| formula | space group | method | remark | total magnetic moment per atom [μ_B/atom] |
|---|---|---|---|---|
| La2MnC6Sb | R3m | r2SCAN+rVV10 | - | 0.00 |
| BaPtO2 | Cmcm | hybrid DFT (HSE06) | - | 0.00 |
| Na5Co3Mn2O10 | C2/m | r2SCAN+U | the magnetic order is undecided | 0.00 |
| TlSrI3 | Cmcm | r2SCAN+rVV10 | - | 0.00 |